Simulation summary

[r2SCAN+rVV10] 2×1-reconstructed Si(100) slab with both atoms of every dimer singly F-terminated, surface Si atom (bonded to 3 Si, and to C of the adsorbate; 1.4 Å below the adsorbate-free surface's top heavy atom) beside reacted AlEt3 (split into C4H10AlF (with F from the slab, on F) and C2H5 (on Si)), 0.85 nm⁻² coverage (remark: other products may be lower): d_min(Si–Si) = 2.35 angstrom, length of the longest silicon–silicon bond = 2.41 angstrom, interatomic distance of the Si-C bond (substrate to adsorbate) = 1.89 angstrom